Simulation summary

Formula, Space group, System, Method, Result
BeZnSn₂As₄ (beryllium zinc tin arsenide), "I4̄, no. 82", substitutional N impurity at the As site, "r2SCAN, against HSE06's band edges", "defect's acceptor level, above the valence-band top 1.14 eV; defect's deepest level, from the nearer band edge 0.01 eV"
cubic InAs, "F4̄3m, no. 216", substitutional Mn impurity at the In site, "r2SCAN+rVV10, against HSE06's band edges", "defect's acceptor level, above the valence-band top 0.16 eV; defect's deepest level, from the nearer band edge 0.16 eV"
Bi14O20(SO4), Cm, Cu on Bi's site, "r2SCAN, against HSE06's band edges", "defect's acceptor level, above the valence-band top 1.52 eV; defect's deepest level, from the nearer band edge 1.52 eV"
Cu₂ZnSiTe₃S, "Cm, no. 8", substitutional Co impurity at the Si site, "r2SCAN, against HSE06's band edges", "defect's acceptor level, above the valence-band top 0.46 eV; defect's deepest level, from the nearer band edge 0.46 eV; peak of the defect's emission 0.58 eV; defect's classical barrier to capture 1.19 eV"